At the r²SCAN level, NiPtGa6 (C2/m) shows a states at Fermi level with spin-orbit coupling of 0.35 per eV per atom. At the r²SCAN level, V4Rh3Pt (No. 51) shows a states at Fermi level with spin-orbit coupling of 0.92 per eV per atom and a cohesive energy with spin-orbit coupling of 5.39 eV/atom. At the r²SCAN level, YIrGa6 (P4/mmm) shows a states at Fermi level with spin-orbit coupling of 0.30 per eV per atom. According to r²SCAN, Nb3PTe3 (No. 176) has a states at Fermi level with spin-orbit coupling of 0.39 per eV per atom. At the r²SCAN level, Hf5RuZn4 (No. 123) shows a states at Fermi level with spin-orbit coupling of 0.27 per eV per atom and a cohesive energy with spin-orbit coupling of 4.56 eV/atom. According to r2SCAN+rVV10, La6SiTe5 (C2/m) has a states at Fermi level with spin-orbit coupling of 0.52 per eV per atom. At the r²SCAN level, SrAu2In2 (No. 129) shows a states at Fermi level with spin-orbit coupling of 0.43 per eV per atom. At the r²SCAN level, WCrP (No. 62) shows a states at Fermi level with spin-orbit coupling of 0.55 per eV per atom and a cohesive energy with spin-orbit coupling of 5.05 eV/atom. At the r²SCAN level, Ba2Pt4AgGa3 (No. 115) shows a states at Fermi level with spin-orbit coupling of 0.44 per eV per atom. At the r²SCAN level, CuNi5Te8 (No. 216) shows a states at Fermi level with spin-orbit coupling of 0.61 per eV per atom. According to r²SCAN, LaIrZn2 (No. 63) has a states at Fermi level with spin-orbit coupling of 0.54 per eV per atom and a cohesive energy with spin-orbit coupling of 3.84 eV/atom. At the r²SCAN level, Sc6Ru5Sn (No. 71) shows a states at Fermi level with spin-orbit coupling of 0.31 per eV per atom. According to r²SCAN, CrNiPdPt (No. 119) has a states at Fermi level with spin-orbit coupling of 0.90 per eV per atom. According to r²SCAN, CeZrTaN3 (No. 11) has a states at Fermi level with spin-orbit coupling of 0.31 per eV per atom. At the r²SCAN level, Sr2RhZn3Sn4 (No. 115) shows a states at Fermi level with spin-orbit coupling of 0.45 per eV per atom. At the r²SCAN level, Ba3Rh6PtB2 (No. 166) shows a states at Fermi level with spin-orbit coupling of 0.47 per eV per atom.